Calculated properties

Task: estimate the r²SCAN+rVV10 result for K3Bi3PuS8 [R-3m].
Answer: formation energy -1.11 eV/atom

Task: estimate the r²SCAN+U result for FeGaRuO6 [P-31c].
Answer: bulk resistivity times mean free path along the axis where the product is largest 46.7 ×10⁻¹⁶ Ω m² and current spin polarization -100 %

Task: estimate the r²SCAN result for LiAgS4O14 [P-1].
Answer: me* (DOS) 15 m_e, conduction band effective density of states Nc at 300 K 1.5e+21 per cm³, ΔE to next CB 4.89 eV, effective mass of a hole (m*h) 19 m_e, valence band DOS mass 18 m_e and hole effective density of states (Nv) at 300 K 2e+21 per cm³

Task: estimate the r²SCAN+rVV10 result for Rb5Au2OCl [Immm].
Answer: convex hull distance ΔE_hull 84 meV/atom, cohesive energy 2.69 eV/atom, density ρ 4.53 g/cm3 and ΔEf with SOC -0.888 eV/atom